NaCuAl2Te4 [I-4] by r2SCAN+rVV10 -> shear modulus 13 GPa, Young's modulus 34 GPa
CsZr14Ga4Sn2Si8 [Immm], (0 0 1) slab by r2SCAN meta-GGA -> surface energy 0.3 J/m²
NaLi3WO5 [P-1], (1 0 -1) slab by r2SCAN meta-GGA -> surface energy 0.6 J/m²
TiP2O6F2 [P-3m1] by r2SCAN+D4 -> volume 13 Å³ per atom
MnGeTeO6 [P312] by r2SCAN+U -> net magnetic moment 0.0 μB per atom
PdGe23N32 [R-3m] by r2SCANh -> volume 10 Å³ per atom
ZnIr2S4 [Fd-3m] by HSE06 hybrid DFT -> calculated least direct gap 2.13 eV, calculated band gap with spin-orbit coupling 2.13 eV
Zn4GaAlAs2Se4 [Pmm2] by r2SCAN meta-GGA -> volume 23 Å³ per atom